DFT results

Task: estimate the DFT (PBEsol) result for a (112̄0)-oriented surface of chromium tungsten molybdenum nitride (Cr₂WMoN₄) in P6̄m2, hexagonal (film thickness 7.0 Å) (remark: doubtful).
Answer: net magnetic moment 0.02 μB/atom

Task: estimate the hybrid DFT (HSE06) result for the (112̄0) Na₆AsBi surface in P6̄m2, hexagonal (film thickness 13.1 Å).
Answer: electron affinity 3.37 eV

Task: estimate the PET-OMAD-S (machine-learned potential) result for HgGaSbTe in R3m.
Answer: volume 31.3 Å³/atom

Q: What does DFT (r2SCAN) give for zinc-site magnesium in hafnium zinc nitride (Hf₄ZnN₃) in P6₃/mmc, hexagonal (1-in-6 replacement)?
A: The lattice constant a is 3.205 Å, the lattice constant c is 24.57 Å, the mean distance from the doped site to its 12 nearest neighbours is 3.102 Å and the change in volume per atom is 1.012 %.